DFT results

formula, space group, case, theory, remark, γ_surf [J/m^2]
(120)-oriented MgIrO4 surface, No. 13, -, r²SCAN, -, 1.06
(111)-oriented Ni5S8 surface, No. 216, non-spin-polarized, GGA-PBEsol, -, 0.65
(010)-oriented Cu2CdSnTe3S surface, No. 8, -, r²SCAN+rVV10, -, 0.58
(110)-oriented half-Heusler NbCoSb surface, -, -, r²SCAN, -, 1.10
HfTiO4, P21212, (111) surface, r²SCAN, -, 1.24
(001)-oriented La3HgO2 surface, No. 71, -, r²SCAN, -, 0.83
Ca2Pd7ZnP3, I-4m2, (101) surface, r²SCAN, -, 1.28
(20-21)-oriented AlTi3N2 surface, No. 194, -, r²SCAN, -, 1.91
Mn3Fe2, R-3m, (11-26) surface, r²SCAN, -, 1.83
(11-1)-oriented Cd2Si2AsP3 surface, No. 5, -, r²SCAN+rVV10, -, 0.90
(101)-oriented Ca7NbSi2N9 surface, No. 2, -, r²SCAN, may be polar, 1.22
(110)-oriented B2 LaTl surface, -, -, r²SCAN+rVV10, -, 0.94
(100)-oriented YPd2Ga surface, No. 62, -, r²SCAN, -, 1.43
BaHf7RuO16, P1, (11-1) surface, r²SCAN, may be polar, 0.98
Tm3Pd4Ge4, Immm, (110) surface, r²SCAN, -, 1.46
Cu2ZnSnTe3Se, P1, (101) surface, r²SCAN+rVV10, -, 0.51
(33-1)-oriented PbCd11(CN2)12 surface, No. 12, -, r²SCAN, -, 0.36
(10-11)-oriented CaNi6Ge4 surface, No. 187, non-spin-polarized, r²SCAN, -, 1.40
(116)-oriented Pd5Ag2Sb surface, No. 139, -, r²SCAN, -, 1.26
LaAg3Au, P21/m, (100) surface, r²SCAN, -, 0.86
(201)-oriented Sc2Zn2In surface, No. 127, -, r²SCAN, -, 1.27
(100)-oriented rock-salt MnO surface, No. 225, -, r²SCAN+U, -, 0.80
(001)-oriented Cu2MgSnSe4 surface, No. 121, -, r²SCAN+rVV10, -, 0.41
SbAs2Se6, C2/c, (13-1) surface, r²SCAN, -, 0.08
(0001)-oriented Ga2Al4O9 surface, No. 165, -, r²SCAN, -, 1.52
Ta3MnFe8, R3m, (11-26) surface, r²SCAN, -, 2.78
(001)-oriented MnRh6Zn5 surface, No. 65, -, r²SCAN, -, 2.12
(114)-oriented Sr3Pt4In4 surface, No. 71, -, r²SCAN, -, 0.83
(010)-oriented La2Ni3 surface, No. 64, non-spin-polarized, r²SCAN, -, 0.80
(110)-oriented K2HgGeTe4 surface, No. 121, -, r²SCAN+rVV10, may be polar, 0.62
(111)-oriented K2Nb3Br9 surface, No. 12, -, r²SCAN+rVV10, -, 0.24
(110)-oriented MoNi4 surface, No. 87, non-spin-polarized, r²SCAN, -, 2.83